According to MS0, a (100) slab of Cd6SSe5 [Cmmm] (8.4 Å thick) (remark: doubtful) has an electron work function of 5.16 eV.
According to DFT-PBEsol, intermetallic WMoPd4 [P4/mmm] has a bulk modulus of 238 GPa.
At the r2SCAN+SOC level, Sc6GeTe3S2 [C2] shows a near-Fermi-level density of states (DOS, window half-width ≈ 0.4 eV) of 0.488 states/eV per atom.
According to DFT-PBEsol, Pb at the Al position (Pb_Al) in intermetallic Ti3ZnAl2 [P4/mmm] (site fraction 1/18) has a substitutional energy of 1.12 eV.
At the DFT (LDA) level, a (100) slab of Sc4Bi2O (scandium bismuth oxide) [I4/mmm] (4.3 Å thick) shows an electron work function of 3.67 eV.
At the DFT-PBEsol level, a neutral F self-interstitial (F_i) in copper(I) hexafluoroantimonate (CuSbF6) [R-3] (32-atom supercell, elemental reference states) (remark: doubtful: it relaxed to a cell whose proportions differ from the given one's by over 8%) shows a ΔE_f of -1.36 eV.
At the MACE-MPA-0+D3(BJ) (machine-learned potential) level, Ca4AlGa3As4O4 [Cm] shows a bulk modulus of 70 GPa.
At the mBEEF level, a neutral Ti-site vacancy (V_Ti) in copper titanate (CuTiO3) [P-1] (30-atom host supercell) shows a total spin magnetic moment of the cell of 0.000 μB and a highest spin moment of any atom of 0.639 μB.